Calculated properties

r²SCAN run on monoclinic La3Pd4Zn2 (No. 12) finished: wavelength (dip in reflectance) = 500 nm, reflectance (dip in reflectance) = 41 %
r²SCAN run on Sr4PtCu3 (Pmm2) finished: wavelength (dip in reflectance) = 410 nm, reflectance (dip in reflectance) = 38 %
r²SCAN run on tetragonal Al3Au4GaY2 (No. 115) finished: wavelength (dip in reflectance) = 400 nm, reflectance (dip in reflectance) = 42 %
r²SCAN run on orthorhombic Ba7In2Pd2 (No. 65) finished: wavelength (dip in reflectance) = 400 nm, reflectance (dip in reflectance) = 35 %
r²SCAN run on tetragonal CaIn8Li4 (No. 139) finished: wavelength (dip in reflectance) = 520 nm, reflectance (dip in reflectance) = 70 %
r²SCAN run on Y2Cu4AuGa3 (P-4m2) finished: wavelength (dip in reflectance) = 410 nm, reflectance (dip in reflectance) = 35 %
r²SCAN run on tetragonal CaNi2Ti (No. 123) finished: wavelength (dip in reflectance) = 430 nm, reflectance (dip in reflectance) = 37 %
r²SCAN run on Sr2MgRh4Ge3 (P-4m2) finished: wavelength (dip in reflectance) = 520 nm, reflectance (dip in reflectance) = 50 %
r²SCAN run on hexagonal C40 titanium disilicide finished: wavelength (dip in reflectance) = 460 nm, reflectance (dip in reflectance) = 42 %
r²SCAN run on TiRhPdSn (I-4m2) finished: wavelength (dip in reflectance) = 660 nm, reflectance (dip in reflectance) = 49 %
r²SCAN run on monoclinic CF2La4N (No. 10) finished: wavelength (dip in reflectance) = 470 nm, reflectance (dip in reflectance) = 17 %
r²SCAN run on trigonal Cu4Ga2Li3 (No. 164) finished: wavelength (dip in reflectance) = 400 nm, reflectance (dip in reflectance) = 28 %